Ta(CH₃)₃Cl₂ adsorbed on Si-terminated TaSi₂(101̄2) precovered with 17.7 Ta per nm², A = 1.53 nm² by rev-vdW-DF2 (remark: the surface itself rearranges; it may split as it lands; the layer has a lower arrangement that the search missed) => max. C-H bond length (adsorbate) 1.19 Å, max. Ta-Cl bond length (adsorbate) 2.57 Å
Ta(CH₃)Cl₂ on N-terminated ε-TaN(101̄1) by rev-vdW-DF2 => max. C-H bond length (adsorbate) 1.16 Å, max. Ta-Cl bond length (adsorbate) 2.50 Å